DFT results

According to vdW-DF2, the (001) surface of chromium dibromide (CrBr2) in P42/mnm (5.6 Å slab) has a work function of 5.73 eV.

According to SG4, the (010) surface of Zr2IrP in P21/m (5.7 Å slab) has a work function of 3.57 eV.